{"compound": "HfZrO4", "space_group": "Pc", "system": "Mg on Hf's site next to Y on Hf's site, polar orthorhombic phase, Hf and Zr in alternate (001) planes, charge -1, atom: Y with 7 O at 2.14 to 3.05 Å, part of the defect", "method": "HSE06 ΔSCF on r2SCAN geometries", "remark": "such values missed their lab check, which had only other elements", "core-level Y 3d binding-energy shift (relative to Y on Hf's site at charge -1) [eV]": 0.33}
{"compound": "monoclinic HfO2", "space_group": "P21/c", "system": "Nb on Hf's site next to Y on Hf's site, charge 0, atom: Y with 7 O at 2.15 to 2.33 Å, part of the defect", "method": "HSE06 ΔSCF on r2SCAN geometries", "remark": "such values missed their lab check, which had only other elements", "core-level Y 3d binding-energy shift (relative to Y on Hf's site at charge -1) [eV]": 0.34}